Q: What does r2SCAN+rVV10 give for the (0001) surface plane of MoSeS (space group P-3m1) (outermost layer Se, subsurface Mo)?
A: The energy per unit area to cleave the crystal is 25.0 meV/Å² and the mean tensile surface stress (τ11 + τ22)/2 is 0.0 N/m.

Task: estimate the r2SCAN+rVV10 result for the (001) surface plane of C₁₃H₁₄Cl₂N₂Pb (space group P2₁/m) (outermost layer Cl, subsurface 2 H).
Answer: energy per unit area to cleave the crystal 17.3 meV/Å², energy of occupied surface states above the valence band maximum 0.23 eV and mean tensile surface stress (τ11 + τ22)/2 0.0 N/m

Task: estimate the r2SCAN+rVV10 result for the (001) surface plane of LuOBr (space group P4/nmm) (outermost layer Br, subsurface Lu).
Answer: energy per unit area to cleave the crystal 18.5 meV/Å² and mean tensile surface stress (τ11 + τ22)/2 0.2 N/m

Q: What does r2SCAN+rVV10 give for the (010) surface of ScAlTe3 (space group Ama2) (ending in Te over Te and Al)?
A: The energy per unit area to cleave the crystal is 10.3 meV/Å² and the mean tensile surface stress (τ11 + τ22)/2 is 0.0 N/m.

Task: estimate the r2SCAN+rVV10 result for the (001) surface plane of ZnAs₂O₄ (space group P2₁/c) (outermost layer O, subsurface As₂O).
Answer: energy per unit area to cleave the crystal 23.3 meV/Å² and mean tensile surface stress (τ11 + τ22)/2 -0.1 N/m

Task: estimate the r2SCAN+rVV10 result for the (0001) surface plane of 2H-SnS₂ (outermost layer S, subsurface Sn).
Answer: energy per unit area to cleave the crystal 17.0 meV/Å² and mean tensile surface stress (τ11 + τ22)/2 0.1 N/m

Task: estimate the r2SCAN+rVV10 result for the (001) surface of AsSe2 (space group C2/m) (ending in Se over Se and As).
Answer: energy per unit area to cleave the crystal 21.7 meV/Å² and mean tensile surface stress (τ11 + τ22)/2 0.0 N/m

Task: estimate the r2SCAN+rVV10 result for the (001) surface plane of Ni₅AsTe₂ (space group I4/mmm) (outermost layer Te, subsurface 2 Ni).
Answer: energy per unit area to cleave the crystal 31.8 meV/Å² and mean tensile surface stress (τ11 + τ22)/2 0.3 N/m

Task: estimate the r2SCAN+rVV10 result for the (0001) surface of InSiSe3 (space group P-31m) (ending in 3 Se over Si).
Answer: energy per unit area to cleave the crystal 17.5 meV/Å² and mean tensile surface stress (τ11 + τ22)/2 0.0 N/m

Q: What does r2SCAN+rVV10 give for the (001) surface plane of BiSb₇Te₁₂ (space group C2/m) (outermost layer 8 Te, subsurface BiSb₇)?
A: The energy per unit area to cleave the crystal is 20.5 meV/Å² and the mean tensile surface stress (τ11 + τ22)/2 is 0.2 N/m.

Task: estimate the r2SCAN+rVV10 result for the (100) surface plane of TaS₃ (space group C2/m) (outermost layer 2 S, subsurface 2 S and 2 S).
Answer: energy per unit area to cleave the crystal 21.0 meV/Å² and mean tensile surface stress (τ11 + τ22)/2 0.0 N/m

Task: estimate the r2SCAN+rVV10 result for the (001) surface plane of TlCuSe (space group P4/nmm) (outermost layer Tl, subsurface Se).
Answer: energy per unit area to cleave the crystal 28.9 meV/Å² and mean tensile surface stress (τ11 + τ22)/2 0.2 N/m